Computed values

* ScRh2Ni (space group P4/mmm), Cu substituting for Ni, 1 in 8: optB88-vdW (remark: doubtful: it includes the strain energy of another functional's geometry) substitution energy 0.13 eV
* tetragonal Ag1 La8 Rh5 (space group I-4), Cu at the Rh position (site 2 of 2), 1 in every 10 substituted: DFT-PBEsol (remark: doubtful) substitution energy 1.46 eV
* hexagonal NbB2, Pd at the Nb position, 1 in every 8 substituted: DFT-r2SCAN (remark: doubtful: it includes the strain energy of another functional's geometry) substitution energy 3.37 eV
* chalcopyrite CuInS2 (space group I-42d), Ta substituting for In, 1 in 8: AM05 (remark: doubtful: it includes the strain energy of another functional's geometry) substitution energy 1.26 eV
* ZrTi2N (space group Cmmm), Sn substituting for Ti, 1 in 18: DFT-HSE06 substitution energy 2.20 eV
* tetragonal Ag1 Au2 In2 Sn1 (space group P-4m2), Zn at the Au position, 1 in every 8 substituted: DFT-HSE06 substitution energy 0.56 eV
* beta1-Ni3Si, Pt at the Si position, 1 in every 8 substituted: vdW-DF3-opt2 (remark: doubtful: it includes the strain energy of another functional's geometry) substitution energy 2.47 eV
* Zr6CuBi2 (space group P31m), Sb substituting for Bi, 1 in 6: DFT-PBEsol substitution energy -0.88 eV
* orthorhombic Ga2 Pd1 Y1 (space group Cmcm), Sn at the Ga position, 1 in every 16 substituted: DFT (LDA) (remark: doubtful: it includes the strain energy of another functional's geometry) substitution energy 0.18 eV
* orthorhombic Ag3 Al4 Au1 Sr2 (space group C222), Sn at the Al position (site 2 of 3), 1 in every 12 substituted: optB88-vdW (remark: doubtful: it includes the strain energy of another functional's geometry) substitution energy 0.08 eV
* tetragonal S2 Ti1 (space group I4_1/amd), Sn at the Ti position, 1 in every 8 substituted: SevenNet-0+D3(BJ) (machine-learned potential) substitution energy 2.64 eV
* Cr3Si-type Mo3Si, Sr at the Mo position, 1 in every 24 substituted: WC (remark: doubtful: it includes the strain energy of another functional's geometry) substitution energy 4.53 eV
* VW3Cr4 (space group P4/mmm), Fe substituting for V, 1 in 4: MACE-MPA-0 (machine-learned potential) substitution energy 1.12 eV
* RuRh5Al6 (space group Immm), Sn substituting for Al (next to 6 Rh and 2 Ru), 1 in 12: DFT-PBEsol (remark: doubtful) substitution energy 1.94 eV
* rhombohedral B2 La1 O6 Sc1 (space group R-3), Y at the La position, 1 in every 4 substituted: DFT-HSE06 substitution energy 0.02 eV
* Ag2CO3 (space group P21/m), Co substituting for C, 1 in 6: DFT-r2SCAN (remark: doubtful) substitution energy 2.88 eV